Relaxed structures from a DFT study of interstitial C near the interface of SiO2 on 4H-SiC(11-20)

They can include metastable forms and reference structures, such as a clean host or a free molecule. Learned potentials proposed many of the starting structures, and made any amorphous part.

A periodic cell (C161H8O114Si212, charge +2), relaxed in HSE06:
495
Lattice="10.6618 10.0772 0 -10.6618 10.0772 0 0.455 0.5969 26.1351" pbc="T T T"
C -2.555 12.196 0.532
C 8.112 12.197 0.532
C -4.243 9.525 0.607
C 6.428 9.524 0.604
Si -7.856 10.235 0.621
Si 2.813 10.236 0.597
C -7.83 12.157 0.59
C 2.836 12.159 0.58
Si 4.578 5.19 0.725
C -6.107 7.083 0.66
C 4.559 7.079 0.663
C -0.603 7.228 0.744
Si -4.316 7.626 0.662
Si 6.351 7.625 0.663
C 1.086 9.515 0.698
Si -2.546 10.295 0.709
Si 8.13 10.294 0.714
Si 1.035 12.728 0.749
Si 4.58 15.274 0.719
C -0.605 17.305 0.744
Si 1.031 2.638 0.766
C 0.941 4.536 0.785
C -4.319 4.603 0.825
Si -0.733 5.357 0.79
C -9.575 9.52 0.75
Si -4.328 12.808 0.771
Si 6.342 12.811 0.766
C 0.942 14.62 0.779
C -4.32 14.677 0.828
Si -0.734 15.439 0.788
Si 1.183 7.671 0.885
Si 1.181 17.756 0.892
Si -1.633 2.731 2.133
Si 5.467 10.232 2.142
Si 0.125 10.261 2.135
Si -1.64 12.816 2.127
Si 0.137 0.175 2.22
C 3.689 4.554 2.246
C -3.386 7.115 2.225
C 7.278 7.111 2.224
Si -6.937 7.721 2.245
Si 3.729 7.715 2.242
Si -1.613 7.776 2.225
C -6.983 9.622 2.197
C 3.689 9.621 2.174
C -1.645 9.666 2.228
C 9.029 9.662 2.227
Si -5.213 10.231 2.154
C 0.127 12.142 2.245
Si -6.962 12.746 2.184
Si 3.711 12.756 2.167
C 3.691 14.637 2.24
Si -1.607 17.855 2.231
C 0.126 2.059 2.263
C -1.629 4.625 2.273
Si -3.406 5.231 2.308
Si 1.918 5.162 2.285
C -5.197 12.118 2.261
C 5.47 12.119 2.256
C -1.629 14.703 2.273
Si -3.407 15.306 2.31
Si 1.921 15.255 2.28
C 1.991 7.037 2.379
C 1.991 17.12 2.376
C -4.306 9.62 3.725
C 1.044 9.612 3.668
C 6.383 9.617 3.702
Si -7.856 10.247 3.746
Si -2.554 10.281 3.739
Si 2.826 10.264 3.701
Si 8.149 10.275 3.747
C -7.863 12.139 3.742
C -2.527 12.172 3.718
C 2.801 12.151 3.733
C 8.141 12.166 3.716
Si 1.017 2.676 3.791
C -4.308 4.579 3.813
C 1.02 4.563 3.819
Si -0.749 5.208 3.805
Si 4.583 5.2 3.778
C -6.045 7.108 3.775
C -0.743 7.116 3.784
C 4.615 7.103 3.775
Si -4.28 7.735 3.761
Si 1.03 7.715 3.809
Si 6.39 7.733 3.759
C -9.628 9.614 3.765
Si -4.315 12.765 3.779
Si 1.029 12.796 3.755
Si 6.364 12.767 3.77
C -4.309 14.655 3.817
C 1.023 14.659 3.812
Si -0.749 15.304 3.803
Si 4.585 15.29 3.772
C -0.741 17.2 3.785
Si 1.042 17.803 3.824
Si 0.044 10.369 5.02
C 3.752 9.614 5.235
Si 5.529 10.252 5.248
Si 0.141 0.169 5.307
C 0.132 2.062 5.326
Si -1.644 2.683 5.286
C -1.647 4.569 5.325
C 3.694 4.575 5.319
Si -3.421 5.209 5.334
Si 1.924 5.18 5.326
C -3.404 7.111 5.312
C 7.256 7.112 5.31
Si -6.959 7.728 5.307
Si -1.639 7.725 5.304
Si 3.721 7.717 5.308
C -6.97 9.616 5.293
C -1.633 9.631 5.297
C 9.02 9.629 5.298
Si -5.199 10.247 5.284
C -5.195 12.14 5.316
C 5.476 12.143 5.307
C 0.118 12.191 5.291
Si -6.975 12.756 5.291
Si -1.671 12.806 5.283
Si 3.71 12.797 5.26
C -1.645 14.676 5.331
C 3.695 14.669 5.312
Si -3.422 15.296 5.336
Si 1.917 15.288 5.337
Si -1.631 17.815 5.316
C 1.92 7.108 5.358
C 1.925 17.179 5.352
C 1.275 9.935 6.382
C -6.073 7.107 6.843
C 4.589 7.1 6.843
Si -4.302 7.729 6.845
Si 6.369 7.729 6.844
C -4.303 9.619 6.83
C 6.357 9.62 6.826
Si -7.862 10.244 6.837
Si -2.54 10.269 6.843
Si 8.14 10.25 6.84
Si 3.079 10.364 6.775
C -7.864 12.141 6.834
C 8.129 12.143 6.836
C -2.531 12.154 6.835
C 2.83 12.192 6.826
Si 1.019 2.677 6.865
C -4.308 4.578 6.866
C 1.023 4.586 6.879
Si -0.785 5.155 6.866
Si 4.583 5.199 6.857
C -0.799 7.06 6.863
Si 1.003 7.392 6.929
C -9.639 9.618 6.85
Si -4.318 12.767 6.856
Si 1.019 12.764 6.861
Si 6.357 12.768 6.852
C 1.023 14.643 6.874
C -4.306 14.656 6.868
Si -0.752 15.293 6.864
Si 4.583 15.293 6.855
C -0.744 17.185 6.854
Si 1.032 17.808 6.871
C 0.768 9.257 7.311
C 0.127 2.065 8.407
Si -1.652 2.677 8.393
C -1.65 4.565 8.405
C 3.702 4.56 8.395
Si 1.932 5.148 8.442
Si -3.426 5.202 8.405
C -3.426 7.098 8.389
C 7.252 7.106 8.38
Si -6.967 7.726 8.379
Si -1.666 7.706 8.416
Si 3.711 7.713 8.377
C -6.978 9.614 8.376
C -1.716 9.608 8.417
C 3.677 9.617 8.362
C 9.016 9.619 8.38
Si -5.205 10.245 8.38
Si 5.487 10.25 8.385
C -5.198 12.137 8.394
C 0.12 12.125 8.417
C 5.463 12.143 8.393
Si -6.977 12.748 8.38
Si -1.667 12.781 8.392
Si 3.7 12.795 8.397
C -1.64 14.658 8.394
C 3.693 14.667 8.394
Si -3.418 15.289 8.401
Si 1.915 15.289 8.41
C 1.919 17.181 8.4
Si -1.633 17.808 8.39
Si 0.132 20.324 8.392
C 1.944 7.051 8.458
Si -0.03 10.29 8.673
C -4.306 4.575 9.94
Si -0.75 5.195 9.935
Si 4.586 5.201 9.936
C -6.077 7.1 9.905
C -0.743 7.099 9.93
C 4.591 7.1 9.901
Si -4.309 7.724 9.928
Si 6.37 7.725 9.919
C -9.651 9.621 9.931
C -4.343 9.614 9.931
C 6.346 9.615 9.918
Si -7.873 10.239 9.922
Si 8.126 10.245 9.922
Si 2.793 10.26 9.929
C -7.875 12.132 9.905
C -2.548 12.144 9.931
C 2.786 12.144 9.9
C 8.117 12.138 9.927
Si -4.327 12.768 9.946
Si 6.346 12.765 9.947
C -4.302 14.655 9.936
C 1.026 14.656 9.945
Si -0.749 15.291 9.93
Si 4.583 15.288 9.938
C -0.74 17.182 9.921
Si 1.031 17.807 9.936
Si 1.01 2.673 9.963
C 1.024 4.562 9.961
Si 1.026 7.706 9.979
C 1.016 9.611 10.018
Si -2.594 10.253 9.966
Si 1.017 12.78 9.974
C -3.386 7.104 11.447
C 7.279 7.105 11.442
Si -6.964 7.714 11.437
Si 3.705 7.711 11.438
C 3.674 9.604 11.449
Si -6.998 12.755 11.441
Si 3.669 12.762 11.445
C 0.106 2.075 11.516
Si -1.662 2.687 11.47
C -1.632 4.577 11.461
C 3.695 4.562 11.464
Si -3.409 5.206 11.474
Si 1.929 5.2 11.498
C 1.93 7.097 11.483
Si -1.619 7.732 11.478
C -6.995 9.603 11.46
C -1.664 9.624 11.471
C 9.003 9.62 11.452
Si -5.238 10.253 11.47
Si 5.442 10.253 11.459
C -5.222 12.144 11.483
C 5.441 12.143 11.479
C 0.107 12.16 11.523
Si -1.667 12.774 11.476
C 3.693 14.641 11.463
C -1.63 14.658 11.457
Si -3.407 15.286 11.472
Si 1.927 15.29 11.487
C 1.925 17.181 11.461
Si -1.612 17.812 11.463
Si 0.117 20.332 11.478
Si 0.109 10.265 11.553
C -6.016 7.037 12.9
C 4.649 7.037 12.9
C -7.933 12.113 12.914
C 2.729 12.112 12.912
C -4.288 4.57 13.019
Si -0.715 5.229 12.979
Si 4.596 5.158 13.013
C -0.71 7.114 13.009
Si -4.285 7.74 12.962
Si 1.072 7.74 13.038
Si 6.383 7.74 12.957
C -4.366 9.631 12.992
C 0.999 9.618 13.049
C 6.3 9.63 12.984
Si -7.906 10.233 12.996
Si -2.59 10.229 13.01
Si 2.765 10.235 12.998
Si 8.079 10.227 12.987
C -2.582 12.126 13
C 8.079 12.124 12.994
Si -4.338 12.766 13.044
Si 6.327 12.765 13.041
C -4.286 14.648 13.019
Si 4.594 15.237 13.012
Si -0.714 15.312 12.975
C -0.71 17.192 13
Si 1.07 17.822 13.016
C 0.992 19.697 13.008
Si 1.011 2.72 13.07
C 1.077 4.619 13.058
Si 1.015 12.807 13.08
C 1.078 14.701 13.052
Si -1.689 2.731 14.445
Si -6.808 7.687 14.4
Si 3.858 7.684 14.402
Si -7.097 12.674 14.439
Si 3.567 12.675 14.438
Si -1.688 12.814 14.449
C -1.631 4.611 14.479
Si -3.381 5.303 14.5
C -3.405 7.163 14.503
C 2.077 7.207 14.543
C 7.259 7.163 14.499
Si -1.647 7.701 14.537
C -6.956 9.528 14.489
C 3.714 9.525 14.486
C -1.679 9.559 14.482
C 8.981 9.559 14.463
Si 0.029 10.222 14.547
Si 10.689 10.219 14.511
C -1.629 14.692 14.476
Si -3.379 15.382 14.498
C 2.072 17.288 14.531
Si -1.644 17.781 14.526
C 0.056 2.039 14.593
C 3.722 4.499 14.59
Si 1.992 5.326 14.609
Si -5.228 10.225 14.585
Si 5.443 10.224 14.579
C -5.31 12.121 14.568
C 0.058 12.12 14.605
C 5.353 12.121 14.564
C 3.72 14.576 14.587
Si 1.99 15.41 14.602
H -2.177 9.929 15.387
H 8.488 9.935 15.367
H -7.794 12.161 15.633
H 2.867 12.159 15.63
O -5.908 7.269 15.729
O 4.759 7.272 15.732
O 0.956 5.06 15.827
O -7.612 9.481 15.793
O -4.468 9.469 15.829
O 3.047 9.49 15.784
O 6.201 9.47 15.825
O 0.956 15.14 15.822
O -0.964 17.004 15.843
O -4.238 5.009 15.855
Si -0.65 5.313 15.918
O -0.965 6.92 15.851
O 0.553 9.462 15.889
O -5.193 12.77 15.861
O 5.466 12.77 15.858
O -4.235 15.087 15.853
Si -0.649 15.398 15.914
O 0.554 19.541 15.855
O 0.331 2.439 15.976
Si -4.375 7.825 15.977
Si 6.294 7.826 15.975
Si 1.784 8.412 15.974
O -2.21 12.424 15.966
O 8.453 12.416 15.963
O 0.329 12.525 15.986
Si -5.675 14.357 15.993
Si 4.983 14.358 15.992
Si 1.778 18.489 15.964
Si -0.976 2.807 16.941
Si -0.982 12.897 16.946
O -1.065 4.425 17.214
O -1.067 14.514 17.214
O 1.657 17.695 17.349
O 4.356 4.601 17.426
O -3.731 7.496 17.428
O 6.939 7.499 17.425
O 1.673 7.613 17.357
O 4.349 14.678 17.423
O -0.964 2.072 18.339
O -0.978 12.159 18.342
Si -3.512 8.127 18.919
Si 7.158 8.126 18.919
Si 1.718 7.797 18.96
O -2.071 8.875 18.976
O 8.596 8.879 18.978
Si -6.12 14.354 18.991
Si 4.54 14.358 18.989
Si 1.715 17.879 18.952
O 5.843 9.044 19.149
O -4.823 9.052 19.145
O -7.372 8.045 19.227
O 3.289 8.045 19.243
O 0.608 8.915 19.345
O -6.662 12.886 19.287
O 4.002 12.888 19.289
O 0.612 19 19.344
O -4.559 14.409 19.371
O 6.102 14.415 19.364
O -6.957 10.436 19.63
O 3.715 10.438 19.627
O 1.383 6.478 19.842
O 1.381 16.559 19.835
Si -1.344 2.123 19.905
O 3.72 5.318 19.881
Si -6.268 9.027 19.861
Si 4.399 9.026 19.867
Si -1.35 12.198 19.91
O 3.718 15.397 19.88
Si -0.843 9.213 19.997
Si -0.838 19.295 20
O -3.478 7.086 20.143
O 7.199 7.082 20.141
O -2.898 12.546 20.14
O 7.769 12.555 20.121
O 1.714 2.005 20.262
Si -7.361 11.827 20.252
Si 3.306 11.826 20.251
O 1.718 12.08 20.258
O -0.988 10.743 20.453
O 9.673 10.747 20.458
Si -3.787 13.783 20.648
Si 6.876 13.784 20.637
O -0.494 3.208 20.738
O -0.495 13.282 20.738
Si 2.453 5.71 20.794
Si 2.449 15.791 20.789
Si 0.99 2.99 21.314
O -2.928 4.876 21.327
Si 0.991 13.067 21.307
O -2.921 14.95 21.33
O 1.737 4.413 21.415
O -0.945 8.417 21.391
O -6.074 8.653 21.419
O 4.593 8.656 21.426
O 1.733 14.492 21.408
O -0.934 18.498 21.392
Si -3.497 6.357 21.584
Si -3.482 16.435 21.584
O 5.826 13.316 21.748
O -6.935 11.872 21.807
O 3.73 11.867 21.807
O -4.839 13.324 21.762
O 3.022 6.613 22.016
O 3.012 16.694 22.015
O -5.012 6.364 22.163
O 5.662 6.367 22.159
Si -6.261 7.37 22.381
Si 4.411 7.366 22.38
O -2.567 7.014 22.73
Si -5.654 12.294 22.67
Si 5.014 12.291 22.665
O -2.551 17.09 22.73
O 1.015 2.315 22.797
Si -1.681 8.355 22.815
O 1.017 12.392 22.79
Si -1.668 18.436 22.818
O -4.756 11.011 23.002
O 5.912 11.012 23.005
O -2.663 9.585 23.155
O 8.002 9.583 23.151
O -6.262 7.886 23.911
O 4.41 7.872 23.913
Si -3.466 10.746 23.929
Si 7.205 10.746 23.931
O -0.538 8.266 23.968
O -2.574 12.101 23.956
O 8.094 12.104 23.953
O -6.119 12.984 24.045
O 4.547 12.991 24.036
O -0.525 18.357 23.972
O -0.61 3.782 24.073
O -0.613 13.853 24.072
Si 0.867 3.139 24.172
Si 0.865 13.214 24.164
O 2.229 4.025 24.366
O 2.227 14.103 24.362
O -3.06 4.559 24.458
O -3.064 14.635 24.458
Si -2.005 3.306 24.758
Si -2.01 13.383 24.758
Si 3.648 3.668 25.127
Si 3.651 13.752 25.116
Si 3.971 8.34 25.375
Si -6.699 8.351 25.377
Si -0.349 8.973 25.394
O -4.172 10.476 25.394
O 6.495 10.477 25.394
Si -0.35 19.058 25.405
O 4.326 5.091 25.55
Si -2.884 5.795 25.516
O -3.205 7.414 25.481
O 7.455 7.411 25.48
O 0.995 9.929 25.495
O -6.783 9.986 25.492
O 3.885 9.978 25.477
O -1.485 10.117 25.547
O 9.163 10.115 25.537
O 4.326 15.173 25.544
Si -2.886 15.869 25.517
O 0.977 20.03 25.545
O 0.77 2.453 25.643
O 0.774 12.526 25.636
O -1.278 5.653 25.698
O 2.488 7.73 25.721
H -4.646 12.964 25.744
H 6.02 12.968 25.741
O -1.28 15.724 25.698
O 2.479 17.821 25.717
H 1.92 5.529 26.048
H 1.918 15.619 26.042

A periodic cell (C161H8O114Si212, charge +1, net moment 1 μB), relaxed in HSE06:
495
Lattice="10.6618 10.0772 0 -10.6618 10.0772 0 0.455 0.5969 26.1351" pbc="T T T"
C -2.553 12.204 0.532
C 8.118 12.206 0.533
C -4.236 9.532 0.614
C 6.434 9.532 0.603
Si -7.849 10.243 0.623
Si 2.816 10.242 0.6
C -7.827 12.165 0.591
C 2.839 12.167 0.578
Si 4.58 5.198 0.73
C -6.099 7.091 0.661
C 4.561 7.086 0.664
Si -4.308 7.634 0.669
Si 6.354 7.632 0.664
C -9.568 9.529 0.748
C 1.089 9.525 0.71
Si -2.539 10.301 0.72
Si 8.136 10.302 0.713
Si 1.037 12.734 0.75
Si 4.585 15.281 0.722
C -0.599 17.312 0.742
Si 1.035 2.649 0.772
C 0.946 4.546 0.793
C -4.313 4.611 0.828
Si -0.727 5.367 0.799
C -0.6 7.237 0.752
Si -4.326 12.814 0.774
Si 6.346 12.819 0.769
C 0.947 14.629 0.775
C -4.319 14.683 0.829
Si -0.73 15.446 0.789
Si 1.186 7.682 0.902
Si 1.187 17.765 0.891
Si -1.627 2.741 2.138
Si 5.473 10.238 2.142
Si -1.637 12.823 2.13
Si 0.145 0.183 2.22
C 3.69 4.561 2.249
C -3.379 7.123 2.23
C 7.284 7.116 2.221
Si -6.93 7.728 2.248
Si 3.732 7.724 2.248
Si -1.606 7.786 2.24
C -6.978 9.63 2.198
C 3.695 9.63 2.171
C -1.639 9.676 2.237
C 9.039 9.67 2.221
Si -5.206 10.237 2.161
Si 0.134 10.269 2.157
C 0.128 12.153 2.239
Si -6.96 12.754 2.187
Si 3.712 12.761 2.171
C 3.696 14.644 2.239
Si -1.602 17.862 2.23
C 0.132 2.067 2.265
C -1.623 4.634 2.28
Si -3.4 5.239 2.314
Si 1.92 5.175 2.299
C -5.197 12.124 2.261
C 5.474 12.127 2.255
C -1.626 14.711 2.272
Si -3.404 15.312 2.313
Si 1.927 15.266 2.278
C 1.993 7.051 2.395
C 1.998 17.13 2.373
C -4.3 9.626 3.73
C 1.044 9.633 3.689
C 6.402 9.623 3.691
Si -7.854 10.252 3.748
Si 2.832 10.267 3.707
Si 8.159 10.28 3.743
C -7.862 12.144 3.743
C -2.531 12.181 3.714
C 2.8 12.158 3.729
C 8.148 12.172 3.715
Si 1.02 2.686 3.797
C -4.303 4.586 3.815
C 1.024 4.572 3.829
Si -0.743 5.22 3.815
Si 4.585 5.205 3.782
C -6.039 7.114 3.776
C -0.736 7.127 3.796
C 4.623 7.105 3.774
Si -4.272 7.742 3.77
Si 1.037 7.738 3.839
Si 6.395 7.74 3.757
C -9.624 9.619 3.764
Si -2.541 10.289 3.756
Si -4.314 12.77 3.781
Si 1.024 12.813 3.75
Si 6.369 12.774 3.772
C -4.308 14.66 3.817
C 1.029 14.676 3.804
Si -0.747 15.312 3.803
Si 4.589 15.295 3.775
C -0.738 17.208 3.782
Si 1.045 17.807 3.824
Si 0.074 10.414 5.083
C 3.798 9.614 5.208
Si 5.543 10.253 5.237
Si 0.143 0.171 5.307
C 0.135 2.062 5.327
Si -1.64 2.689 5.289
C -1.642 4.574 5.331
C 3.694 4.577 5.321
Si -3.413 5.215 5.339
Si 1.925 5.196 5.343
C -3.394 7.118 5.318
C 7.257 7.119 5.309
Si -6.957 7.729 5.309
Si -1.62 7.741 5.325
Si 3.727 7.726 5.307
C -6.97 9.618 5.293
C -1.622 9.649 5.312
C 9.024 9.632 5.296
Si -5.199 10.25 5.287
C -5.196 12.142 5.316
C 5.484 12.145 5.301
C 0.098 12.244 5.263
Si -6.975 12.761 5.294
Si -1.674 12.823 5.276
Si 3.712 12.794 5.262
C -1.652 14.692 5.329
C 3.698 14.671 5.309
Si -3.424 15.304 5.338
Si 1.918 15.288 5.337
Si -1.63 17.818 5.315
C 1.927 7.119 5.383
C 1.927 17.181 5.351
C 1.289 9.975 6.38
Si 3.05 10.325 6.73
C -6.074 7.105 6.843
C 4.593 7.098 6.845
Si -4.302 7.73 6.848
Si 6.368 7.731 6.843
C -9.639 9.617 6.85
C -4.312 9.619 6.832
C 6.364 9.621 6.822
Si -7.863 10.242 6.837
Si 8.14 10.25 6.839
C -7.864 12.137 6.835
C 8.131 12.143 6.836
C -2.535 12.158 6.83
C 2.836 12.18 6.813
Si 1.016 12.743 6.844
Si 6.357 12.766 6.85
Si 1.02 2.678 6.868
C -4.307 4.577 6.866
C 1.026 4.576 6.887
Si -0.774 5.167 6.873
Si 4.582 5.199 6.86
C -0.782 7.061 6.878
Si -2.547 10.268 6.85
Si -4.318 12.767 6.857
C 1.024 14.638 6.871
C -4.307 14.656 6.868
Si -0.751 15.291 6.863
Si 4.583 15.29 6.854
C -0.743 17.185 6.854
Si 1.031 17.806 6.87
Si 1.032 7.454 6.982
C 0.76 9.241 7.324
C 3.673 9.606 8.344
C 0.125 2.059 8.408
Si -1.652 2.676 8.392
C 3.707 4.546 8.397
C -1.651 4.562 8.406
Si -3.427 5.199 8.405
C -3.432 7.092 8.392
C 7.252 7.103 8.38
Si -6.97 7.721 8.379
Si -1.671 7.71 8.416
Si 3.707 7.704 8.38
C -6.983 9.609 8.378
C -1.768 9.606 8.44
C 9.015 9.616 8.379
Si -5.21 10.24 8.383
Si 5.475 10.243 8.373
C -5.199 12.131 8.395
C 0.108 12.108 8.401
C 5.46 12.138 8.387
Si -6.975 12.742 8.38
Si -1.667 12.772 8.387
Si 3.693 12.782 8.379
C -1.642 14.654 8.393
C 3.691 14.66 8.39
Si -3.418 15.286 8.399
Si 1.912 15.281 8.404
C 1.917 17.176 8.399
Si -1.635 17.804 8.388
Si 0.129 20.32 8.391
Si 1.936 5.136 8.451
C 1.961 7.005 8.489
Si -0.058 10.249 8.616
C -4.31 4.569 9.938
Si -0.752 5.192 9.935
Si 4.585 5.195 9.935
C -6.083 7.093 9.906
C -0.747 7.094 9.933
C 4.595 7.093 9.904
Si -4.315 7.72 9.929
Si 6.368 7.721 9.917
C -9.655 9.615 9.932
C -4.363 9.609 9.943
C 6.341 9.611 9.912
Si -7.878 10.233 9.922
Si 2.775 10.246 9.903
Si 8.12 10.241 9.917
C -7.879 12.125 9.906
C -2.556 12.14 9.931
C 2.779 12.134 9.888
C 8.114 12.133 9.926
Si -4.33 12.763 9.945
Si 6.34 12.758 9.94
C 1.022 14.645 9.939
C -4.304 14.65 9.937
Si -0.751 15.283 9.926
Si 4.578 15.28 9.932
C -0.743 17.176 9.92
Si 1.027 17.801 9.934
Si 1.005 2.666 9.965
C 1.019 4.547 9.968
Si 1.027 7.699 9.975
C 0.998 9.604 10.003
Si -2.613 10.247 9.97
Si 1.006 12.762 9.953
C -3.392 7.098 11.448
C 7.277 7.099 11.442
Si -6.971 7.706 11.436
Si 3.699 7.705 11.433
C 3.664 9.597 11.436
Si 5.432 10.246 11.448
Si -7.004 12.75 11.44
Si 3.659 12.752 11.431
C 0.1 2.066 11.518
Si -1.668 2.682 11.468
C -1.636 4.571 11.462
C 3.691 4.556 11.465
Si -3.414 5.2 11.471
Si 1.924 5.195 11.497
C 1.925 7.09 11.488
Si -1.624 7.728 11.476
C -7.006 9.596 11.465
C -1.675 9.618 11.474
C 8.998 9.614 11.45
Si -5.25 10.247 11.473
Si 0.102 10.254 11.534
C -5.229 12.139 11.485
C 5.434 12.137 11.474
C 0.1 12.151 11.515
Si -1.671 12.766 11.471
C 3.687 14.632 11.459
C -1.634 14.652 11.455
Si -3.41 15.28 11.469
Si 1.921 15.28 11.479
C 1.919 17.172 11.46
Si -1.616 17.806 11.46
Si 0.11 20.324 11.477
C -6.022 7.03 12.9
C 4.644 7.031 12.899
C -7.939 12.107 12.916
C 2.723 12.105 12.904
Si -0.721 5.224 12.978
Si 4.591 5.154 13.01
C -0.716 7.108 13.011
Si -4.29 7.735 12.96
Si 1.066 7.735 13.035
Si 6.377 7.735 12.953
C -4.374 9.626 12.996
C 0.99 9.613 13.042
C 6.292 9.625 12.978
Si -7.915 10.227 12.996
Si -2.596 10.223 13.009
Si 2.757 10.226 12.985
Si 8.072 10.221 12.982
C -2.588 12.12 12.999
C 8.072 12.118 12.993
Si -4.343 12.76 13.043
Si 6.319 12.758 13.035
C -4.291 14.643 13.018
C 6.368 14.641 13.018
C 1.072 14.694 13.048
Si 4.588 15.23 13.006
Si -0.719 15.305 12.97
C -0.715 17.185 12.999
Si 1.065 17.814 13.013
C 0.984 19.689 13.009
Si 1.005 2.714 13.07
C 1.071 4.613 13.061
Si 1.008 12.798 13.068
Si -1.697 2.724 14.443
Si -6.813 7.68 14.399
Si 3.852 7.679 14.399
Si -7.103 12.669 14.438
Si 3.558 12.667 14.428
Si -1.693 12.808 14.445
C -1.637 4.605 14.479
Si -3.388 5.297 14.498
C -3.412 7.157 14.503
C 2.071 7.202 14.545
C 7.253 7.159 14.497
Si -1.653 7.696 14.536
C -6.963 9.522 14.49
C 3.707 9.52 14.477
C -1.686 9.554 14.483
C 8.973 9.553 14.46
Si 0.024 10.215 14.539
Si 10.681 10.212 14.509
C -1.634 14.687 14.474
Si -3.385 15.377 14.495
C 2.067 17.281 14.53
Si -1.65 17.775 14.522
C 0.048 2.032 14.593
C 3.717 4.494 14.59
Si 1.985 5.322 14.608
Si -5.234 10.219 14.585
Si 5.435 10.219 14.57
C -5.316 12.117 14.568
C 0.052 12.114 14.598
C 5.345 12.115 14.558
C 3.713 14.569 14.583
Si 1.984 15.402 14.596
H -2.18 9.924 15.389
H 8.478 9.928 15.363
H -7.797 12.158 15.635
H 2.861 12.153 15.622
O -5.913 7.265 15.731
O 4.753 7.27 15.732
O 0.95 5.056 15.83
O -7.62 9.475 15.795
O -4.476 9.464 15.832
O 3.041 9.489 15.778
O 6.193 9.468 15.819
O 0.951 15.136 15.819
O -0.97 16.999 15.842
O -4.244 5.003 15.854
Si -0.656 5.309 15.915
O -0.973 6.916 15.853
O 0.547 9.459 15.885
O -5.198 12.766 15.862
O 5.461 12.763 15.853
O -4.239 15.083 15.853
Si -0.653 15.393 15.909
O 0.545 19.534 15.855
O 0.325 2.433 15.976
Si -4.38 7.82 15.975
Si 6.288 7.824 15.97
Si 1.779 8.411 15.969
O -2.213 12.42 15.965
O 8.448 12.411 15.965
O 0.326 12.521 15.98
Si -5.68 14.354 15.99
Si 4.977 14.35 15.985
Si 1.77 18.482 15.96
Si -0.982 2.804 16.939
Si -0.983 12.893 16.94
O -1.071 4.421 17.214
O -1.068 14.51 17.211
O 1.65 17.692 17.349
O 4.354 4.6 17.425
O -3.734 7.495 17.428
O 6.933 7.502 17.424
O 1.67 7.619 17.358
O 4.346 14.671 17.419
O -0.966 2.072 18.339
O -0.976 12.157 18.338
Si -3.512 8.129 18.917
Si 7.155 8.128 18.916
Si 1.713 17.884 18.949
Si 1.716 7.805 18.959
O -2.071 8.879 18.978
O 8.594 8.882 18.977
Si -6.12 14.362 18.99
Si 4.541 14.364 18.985
O -4.822 9.055 19.145
O -7.376 8.056 19.224
O 3.287 8.055 19.244
O 5.842 9.048 19.151
O 0.607 8.922 19.346
O -6.664 12.897 19.297
O 4.001 12.899 19.299
O 0.61 19.007 19.341
O -4.559 14.417 19.37
O 6.103 14.422 19.361
O -6.949 10.446 19.628
O 3.721 10.447 19.628
O 1.382 6.486 19.842
O 1.382 16.568 19.838
Si -1.345 2.127 19.905
O 3.722 5.33 19.877
Si -6.268 9.032 19.859
Si 4.399 9.032 19.869
Si -1.348 12.205 19.905
O 3.722 15.412 19.872
Si -0.844 9.22 20
Si -0.841 19.299 19.999
O -3.476 7.09 20.144
O 7.197 7.084 20.139
O -2.896 12.557 20.136
O 7.769 12.563 20.122
O 1.716 2.003 20.269
Si -7.357 11.831 20.259
Si 3.308 11.832 20.257
O 1.719 12.08 20.261
O -0.99 10.751 20.454
O 9.668 10.75 20.459
Si -3.787 13.79 20.648
Si 6.875 13.792 20.636
O -0.491 3.21 20.738
O -0.49 13.29 20.73
Si 2.454 5.717 20.791
Si 2.454 15.798 20.786
Si 0.992 2.994 21.317
O -2.928 4.882 21.327
Si 0.993 13.072 21.305
O -2.924 14.957 21.332
O 1.741 4.417 21.407
O -0.942 8.427 21.396
O -6.076 8.658 21.416
O 4.59 8.662 21.427
O 1.741 14.496 21.398
O -0.932 18.501 21.391
Si -3.493 6.365 21.586
Si -3.484 16.443 21.585
O 5.822 13.324 21.743
O -6.93 11.87 21.813
O 3.732 11.87 21.812
O -4.84 13.326 21.758
O 3.021 6.618 22.015
O 3.017 16.697 22.014
O -5.009 6.373 22.163
O 5.661 6.376 22.16
Si -6.258 7.377 22.383
Si 4.408 7.373 22.384
O -2.561 7.021 22.73
Si -5.65 12.299 22.676
Si 5.017 12.299 22.668
O -2.551 17.101 22.728
O 1.019 2.324 22.801
Si -1.675 8.364 22.822
O 1.017 12.403 22.788
Si -1.665 18.445 22.819
O -4.748 11.02 23.009
O 5.921 11.023 23.002
O 8.008 9.596 23.144
O -2.66 9.592 23.157
O -6.259 7.896 23.91
O 4.402 7.878 23.916
Si -3.458 10.755 23.938
Si 7.213 10.757 23.932
O -0.535 8.276 23.975
O -2.566 12.111 23.955
O 8.099 12.116 23.952
O -6.117 12.996 24.044
O 4.552 13.002 24.035
O -0.522 18.367 23.971
O -0.606 3.791 24.072
O -0.609 13.864 24.07
Si 0.871 3.15 24.176
Si 0.87 13.226 24.163
O 2.234 4.036 24.365
O 2.235 14.112 24.354
O -3.052 4.572 24.459
O -3.059 14.642 24.459
Si -1.999 3.317 24.763
Si -2.004 13.391 24.763
Si 3.651 3.677 25.132
Si 3.655 13.76 25.119
Si 3.969 8.348 25.383
Si -6.691 8.36 25.38
Si -0.346 8.981 25.405
O -4.165 10.485 25.4
O 6.5 10.484 25.391
Si -0.345 19.067 25.406
Si -2.876 5.804 25.523
O -3.197 7.423 25.484
O 7.455 7.417 25.478
O 0.995 9.941 25.504
O -6.775 9.996 25.491
O 3.884 9.985 25.474
O 9.166 10.125 25.532
O 4.333 15.182 25.542
Si -2.885 15.876 25.521
O 0.981 20.042 25.543
O 0.774 2.466 25.646
O 4.329 5.101 25.55
O -1.485 10.123 25.55
O 0.78 12.535 25.63
O -1.27 5.66 25.703
O 2.488 7.739 25.733
H -4.644 12.973 25.745
H 6.029 12.98 25.74
O -1.278 15.733 25.698
O 2.485 17.832 25.714
H 1.92 15.629 26.037
H 1.927 5.541 26.058
